a-In-Ga-O (cation ratio In:Ga = 1:2), O atom (bonded to 1 In and 2 Ga; 3.92 Å from the defect) at an O vacancy (charge +2; the missing O was bonded to 3 Ga; nearest metals Ga at 1.9 Å, Ga at 2.1 Å, Ga at 2.4 Å, Ga at 3.1 Å and In at 3.3 Å) | r²SCAN (remark: not checked against measurements; a learned potential made the glass; without the cell's charged background, about 0.2 eV higher per unit of positive charge; with the core hole its sign may differ) | initial-state O 1s core-level binding energy shift relative to the O average in the defect-free film: 0.46 eV | defect-induced initial-state shift in the O 1s binding energy of the same atom: 0.66 eV
amorphous In-Ga-Zn oxide (In:Ga:Zn = 3:2:1), O atom (bonded to 1 In, 1 Ga and 2 Zn; 3.59 Å from the defect) at an O vacancy (charge 0; the missing O was bonded to 1 In, 2 Ga and 1 Zn; nearest metals Ga at 1.8 Å, In at 1.8 Å, Zn at 2.5 Å, Ga at 2.5 Å and Ga at 3.5 Å) | r²SCAN (remark: not checked against measurements; a learned potential made the glass; with the core hole its sign may differ) | initial-state O 1s core-level binding energy shift relative to the O average in the defect-free film: 0.65 eV | defect-induced initial-state shift in the O 1s binding energy of the same atom: 0.10 eV
amorphous Ga-Zn oxide (Ga:Zn = 1:1), O atom (bonded to 1 Ga and 3 Zn; 3.00 Å from the defect) at an O vacancy with one H 4.0 Å away (charge -1; as H on metal; the missing O was bonded to 2 Ga and 2 Zn; the metals nearest to the vacant site are Ga at 1.3 Å, Zn at 1.8 Å, Zn at 2.1 Å, Zn at 3.2 Å and Zn at 3.4 Å) | r²SCAN (remark: not checked against measurements; a learned potential made the glass; metals trap two of the electrons; without the cell's charged background, about 0.2 eV higher per unit of positive charge; with the core hole its sign may differ) | initial-state O 1s core-level binding energy shift relative to the O average in the defect-free film: -0.36 eV | defect-induced initial-state shift in the O 1s binding energy of the same atom: -0.16 eV
amorphous InGaZnO_x (In/Ga/Zn molar ratio 1/4/1), O atom (bonded to 1 In and 3 Ga; 2.77 Å from the defect) at an O vacancy holding two H (charge 0; as two H on metals; the missing O was bonded to 3 Ga and 1 Zn; nearest metals Ga at 1.7 Å, Ga at 2.0 Å, Ga at 2.4 Å, Zn at 2.7 Å and Ga at 3.5 Å) | r²SCAN (remark: not checked against measurements; a learned potential made the glass; with the core hole its sign may differ) | initial-state O 1s core-level binding energy shift relative to the O average in the defect-free film: -0.10 eV | defect-induced initial-state shift in the O 1s binding energy of the same atom: 0.01 eV
amorphous InGaZnO_x (In/Ga/Zn molar ratio 1/1/2), O atom (bonded to 2 In and 2 Zn; 3.38 Å from the defect) at interstitial H (charge +1; as a hydroxyl; nearest metals Ga at 2.5 Å, In at 2.7 Å, Zn at 2.7 Å, Zn at 2.7 Å and Zn at 2.9 Å) | r²SCAN (remark: not checked against measurements; a learned potential made the glass; without the cell's charged background, about 0.2 eV higher per unit of positive charge; with the core hole its sign may differ) | initial-state O 1s core-level binding energy shift relative to the O average in the defect-free film: 0.09 eV | defect-induced initial-state shift in the O 1s binding energy of the same atom: 0.05 eV
amorphous In-Ga-Zn oxide (In:Ga:Zn = 2:3:1), O atom (bonded to 1 In, 1 Ga and 1 Zn; 3.64 Å from the defect) at an O vacancy (charge 0; the missing O was bonded to 2 In, 1 Ga and 1 Zn; nearest metals In at 1.9 Å, Ga at 2.2 Å, Zn at 2.4 Å, In at 2.8 Å and Ga at 3.5 Å) | r²SCAN (remark: not checked against measurements; a learned potential made the glass; with the core hole its sign may differ) | initial-state O 1s core-level binding energy shift relative to the O average in the defect-free film: -0.40 eV | defect-induced initial-state shift in the O 1s binding energy of the same atom: 0.02 eV
a-In-Zn-O (cation ratio In:Zn = 1:2), O atom (bonded to 2 In and 2 Zn; 3.68 Å from the defect) at interstitial H (charge +1; as a hydroxyl; nearest metals Zn at 2.3 Å, Zn at 2.4 Å, In at 2.5 Å, Zn at 2.5 Å and Zn at 2.6 Å) | r²SCAN (remark: not checked against measurements; a learned potential made the glass; without the cell's charged background, about 0.2 eV higher per unit of positive charge; with the core hole its sign may differ) | initial-state O 1s core-level binding energy shift relative to the O average in the defect-free film: 0.08 eV | defect-induced initial-state shift in the O 1s binding energy of the same atom: 0.11 eV
a-In-Ga-O (cation ratio In:Ga = 2:1), O atom (bonded to 3 In; 3.31 Å from the defect) at an O vacancy holding one H (charge -1; as H on metal; the missing O was bonded to 2 In and 1 Ga; nearest metals In at 1.6 Å, Ga at 1.8 Å, In at 2.2 Å, In at 3.5 Å and In at 3.5 Å) | r²SCAN (remark: not checked against measurements; a learned potential made the glass; it may ionize in a larger cell; metals trap two of the electrons, and in HSE06 such forms are almost never as stable as charge +1; without the cell's charged background, about 0.2 eV higher per unit of positive charge; with the core hole its sign may differ) | initial-state O 1s core-level binding energy shift relative to the O average in the defect-free film: -0.44 eV | defect-induced initial-state shift in the O 1s binding energy of the same atom: -0.17 eV
amorphous Ga-Zn oxide (Ga:Zn = 2:1), O atom (bonded to 2 Ga and 1 Zn; 2.68 Å from the defect) at an O vacancy holding one H (charge -1; as H on metal; the missing O was bonded to 3 Ga; nearest metals Ga at 1.5 Å, Ga at 2.0 Å, Zn at 2.7 Å, Ga at 2.8 Å and Zn at 3.4 Å) | r²SCAN (remark: not checked against measurements; a learned potential made the glass; metals trap two of the electrons; without the cell's charged background, about 0.2 eV higher per unit of positive charge; with the core hole its sign may differ) | initial-state O 1s core-level binding energy shift relative to the O average in the defect-free film: -0.35 eV | defect-induced initial-state shift in the O 1s binding energy of the same atom: 0.03 eV
amorphous InGaZnO_x (In/Ga/Zn molar ratio 10/1/1), O atom (bonded to 4 In; 3.81 Å from the defect) at interstitial H (charge -1; as H on metal; nearest metals In at 1.8 Å, In at 2.8 Å, Zn at 2.9 Å, Ga at 3.2 Å and In at 3.2 Å) | r²SCAN (remark: not checked against measurements; a learned potential made the glass; usually not the lowest form at this charge; includes a lasting rearrangement of the glass; without the cell's charged background, about 0.2 eV higher per unit of positive charge; with the core hole its sign may differ) | initial-state O 1s core-level binding energy shift relative to the O average in the defect-free film: 0.20 eV | defect-induced initial-state shift in the O 1s binding energy of the same atom: 0.25 eV
a-Ga-Zn-O (cation ratio Ga:Zn = 5:1), O atom (bonded to 2 Ga and 1 Zn; 1.83 Å from the defect) at interstitial H (charge +1; as a hydroxyl; nearest metals Ga at 2.3 Å, Zn at 2.4 Å, Zn at 2.8 Å, Ga at 3.0 Å and Ga at 3.3 Å) | r²SCAN (remark: not checked against measurements; a learned potential made the glass; without the cell's charged background, about 0.2 eV higher per unit of positive charge; with the core hole its sign may differ) | initial-state O 1s core-level binding energy shift relative to the O average in the defect-free film: 0.47 eV | defect-induced initial-state shift in the O 1s binding energy of the same atom: 0.57 eV
a-In-Zn-O (cation ratio In:Zn = 1:3), O atom (bonded to 1 In and 3 Zn; 3.25 Å from the defect) (the lower in shift of 2 such) at an O vacancy holding one H (charge +1; as H on metal; the missing O was bonded to 1 In and 3 Zn; nearest metals Zn at 2.0 Å, Zn at 2.1 Å, In at 2.4 Å, Zn at 2.8 Å and Zn at 3.4 Å) | r²SCAN (remark: not checked against measurements; a learned potential made the glass; without the cell's charged background, about 0.2 eV higher per unit of positive charge; with the core hole its sign may differ) | initial-state O 1s core-level binding energy shift relative to the O average in the defect-free film: 0.20 eV | defect-induced initial-state shift in the O 1s binding energy of the same atom: -0.02 eV
non-crystalline In2O3, O atom (bonded to 4 In; 3.90 Å from the defect) at interstitial H (charge -1; as a hydroxyl; nearest metals In at 2.5 Å, In at 2.6 Å, In at 2.7 Å, In at 2.8 Å and In at 2.9 Å) | r²SCAN (remark: not checked against measurements; a learned potential made the glass; it may ionize in a larger cell; metals trap two of the electrons, and in HSE06 such forms are almost never as stable as charge +1; includes a lasting rearrangement of the glass; without the cell's charged background, about 0.2 eV higher per unit of positive charge; with the core hole its sign may differ) | initial-state O 1s core-level binding energy shift relative to the O average in the defect-free film: -0.33 eV | defect-induced initial-state shift in the O 1s binding energy of the same atom: -0.50 eV
amorphous In-Ga-Zn oxide (In:Ga:Zn = 1:2:1), O atom (bonded to 3 In; 3.09 Å from the defect) at an O vacancy holding one H (charge +1; as H on metal; the missing O was bonded to 2 In, 1 Ga and 1 Zn; nearest metals Zn at 2.0 Å, In at 2.2 Å, In at 2.3 Å, Ga at 2.5 Å and In at 3.3 Å) | r²SCAN (remark: not checked against measurements; a learned potential made the glass; without the cell's charged background, about 0.2 eV higher per unit of positive charge; with the core hole its sign may differ) | initial-state O 1s core-level binding energy shift relative to the O average in the defect-free film: -0.23 eV | defect-induced initial-state shift in the O 1s binding energy of the same atom: 0.35 eV
InGaZnO4 quenched into the amorphous state at 3 K ps⁻¹, O atom (bonded to 3 In and 1 Ga; 2.79 Å from the defect) at an O vacancy (charge 0; the missing O was bonded to 2 In and 1 Ga; nearest metals In at 1.4 Å, In at 2.3 Å, Ga at 2.4 Å, In at 3.1 Å and Zn at 3.2 Å) | r²SCAN (remark: not checked against measurements; a learned potential made the glass; with the core hole its sign may differ) | initial-state O 1s core-level binding energy shift relative to the O average in the defect-free film: 0.23 eV | defect-induced initial-state shift in the O 1s binding energy of the same atom: -0.26 eV
amorphous In-Ga oxide (In:Ga = 1:5), O atom (bonded to 1 In and 2 Ga; 3.22 Å from the defect) at interstitial H (charge +1; as a hydroxyl; nearest metals Ga at 2.4 Å, Ga at 2.5 Å, Ga at 2.6 Å, In at 2.8 Å and Ga at 2.8 Å) | r²SCAN (remark: not checked against measurements; a learned potential made the glass; without the cell's charged background, about 0.2 eV higher per unit of positive charge; with the core hole its sign may differ) | initial-state O 1s core-level binding energy shift relative to the O average in the defect-free film: 0.20 eV | defect-induced initial-state shift in the O 1s binding energy of the same atom: 0.17 eV
amorphous InGaZnO_x (In/Ga/Zn molar ratio 3/1/1), O atom (bonded to 1 In, 2 Ga and 1 Zn; 2.73 Å from the defect) at an O vacancy holding one H (charge +1; as H on metal; the missing O was bonded to 2 In, 1 Ga and 1 Zn; nearest metals Ga at 1.7 Å, In at 2.2 Å, In at 2.3 Å, Zn at 2.7 Å and Ga at 3.2 Å) | r²SCAN (remark: not checked against measurements; a learned potential made the glass; includes a lasting rearrangement of the glass; without the cell's charged background, about 0.2 eV higher per unit of positive charge; with the core hole its sign may differ) | initial-state O 1s core-level binding energy shift relative to the O average in the defect-free film: 0.15 eV | defect-induced initial-state shift in the O 1s binding energy of the same atom: -0.06 eV
amorphous InGaZnO_x (In/Ga/Zn molar ratio 1/3/2), O atom (bonded to 2 Ga and 1 Zn; to 2 Ga and 2 Zn without the defect; 2.27 Å from the defect) at an O vacancy holding two H (charge +2; as one H on metal and a hydroxyl; the missing O was bonded to 2 Ga and 2 Zn; nearest metals Zn at 1.5 Å, Ga at 1.9 Å, Zn at 2.2 Å, Ga at 2.3 Å and Ga at 3.3 Å) | r²SCAN (remark: not checked against measurements; a learned potential made the glass; without the cell's charged background, about 0.2 eV higher per unit of positive charge; with the core hole its sign may differ) | initial-state O 1s core-level binding energy shift relative to the O average in the defect-free film: 0.01 eV | defect-induced initial-state shift in the O 1s binding energy of the same atom: -0.22 eV
amorphous InGaZnO_x (In/Ga/Zn molar ratio 4/1/1), O atom (bonded to 4 In; 2.92 Å from the defect) at an O vacancy with one H 2.5 Å away (charge -1; as H on metal; the missing O was bonded to 4 In; the metals nearest to the vacant site are In at 1.9 Å, In at 2.0 Å, In at 2.0 Å, In at 2.4 Å and In at 3.7 Å) | r²SCAN (remark: not checked against measurements; a learned potential made the glass; the structure isn't a minimum in HSE06; it may ionize in a larger cell; metals trap two of the electrons, and in HSE06 such forms are almost never as stable as charge +1; includes a lasting rearrangement of the glass; without the cell's charged background, about 0.2 eV higher per unit of positive charge; with the core hole its sign may differ) | initial-state O 1s core-level binding energy shift relative to the O average in the defect-free film: 0.59 eV | defect-induced initial-state shift in the O 1s binding energy of the same atom: -0.13 eV
amorphous InGaZnO_x (In/Ga/Zn molar ratio 2/1/3), O atom (of a hydroxyl; neighbours In at 2.20 Å (which has 5 O), Zn at 2.26 Å (5 O), In at 2.40 Å (6 O); H at 1.005 Å; 1.0 Å from the defect) at interstitial H (charge +1; as a hydroxyl; nearest metals In at 2.5 Å, In at 2.6 Å, Ga at 2.6 Å, Zn at 2.7 Å and In at 2.7 Å) | r²SCAN (remark: not checked against measurements; a learned potential made the glass; without the cell's charged background, about 0.2 eV higher per unit of positive charge; with the core hole its sign may differ) | initial-state O 1s core-level binding energy shift relative to the O average in the defect-free film: 0.82 eV | defect-induced initial-state shift in the O 1s binding energy of the same atom: 1.14 eV
amorphous In-Ga-Zn oxide (In:Ga:Zn = 1:3:6), O atom (bonded to 1 Ga and 2 Zn; 3.85 Å from the defect) at an O vacancy with one H 4.2 Å away (charge -1; as H on metal; the missing O was bonded to 1 Ga and 3 Zn; the metals nearest to the vacant site are Zn at 1.4 Å, Zn at 1.4 Å, Zn at 1.6 Å, Zn at 3.4 Å and Zn at 3.4 Å) | r²SCAN (remark: not checked against measurements; a learned potential made the glass; metals trap two of the electrons, and in HSE06 such forms are almost never as stable as charge +1; without the cell's charged background, about 0.2 eV higher per unit of positive charge; with the core hole its sign may differ) | initial-state O 1s core-level binding energy shift relative to the O average in the defect-free film: 0.10 eV | defect-induced initial-state shift in the O 1s binding energy of the same atom: -0.10 eV
a-In-Ga-O (cation ratio In:Ga = 3:1), O atom (bonded to 4 In; 2.42 Å from the defect) at an O vacancy (charge +2; the missing O was bonded to 4 In; nearest metals In at 2.2 Å, In at 2.4 Å, In at 2.7 Å, In at 2.7 Å and In at 3.3 Å) | r²SCAN (remark: not checked against measurements; a learned potential made the glass; includes a lasting rearrangement of the glass; without the cell's charged background, about 0.2 eV higher per unit of positive charge; with the core hole its sign may differ) | initial-state O 1s core-level binding energy shift relative to the O average in the defect-free film: 0.32 eV | defect-induced initial-state shift in the O 1s binding energy of the same atom: 0.52 eV
amorphous In-Ga oxide (In:Ga = 1:1), O atom (bonded to 1 In and 3 Ga; 3.27 Å from the defect) at an O vacancy with one H 3.4 Å away (charge -1; as H on metal; the missing O was bonded to 3 In and 1 Ga; the metals nearest to the vacant site are In at 1.5 Å, In at 2.0 Å, Ga at 2.2 Å, In at 3.3 Å and Ga at 3.6 Å) | r²SCAN (remark: not checked against measurements; a learned potential made the glass; metals trap two of the electrons, and in HSE06 such forms are almost never as stable as charge +1; without the cell's charged background, about 0.2 eV higher per unit of positive charge; with the core hole its sign may differ) | initial-state O 1s core-level binding energy shift relative to the O average in the defect-free film: -0.20 eV | defect-induced initial-state shift in the O 1s binding energy of the same atom: 0.04 eV
a-In-Zn-O (cation ratio In:Zn = 1:5), O atom (bonded to 1 In and 3 Zn; 3.03 Å from the defect) at interstitial H (charge -1; as H on metal; nearest metals Zn at 1.7 Å, Zn at 1.7 Å, Zn at 1.9 Å, Zn at 3.1 Å and Zn at 3.2 Å) | r²SCAN (remark: not checked against measurements; a learned potential made the glass; usually not the lowest form at this charge; without the cell's charged background, about 0.2 eV higher per unit of positive charge; with the core hole its sign may differ) | initial-state O 1s core-level binding energy shift relative to the O average in the defect-free film: 0.12 eV | defect-induced initial-state shift in the O 1s binding energy of the same atom: 0.20 eV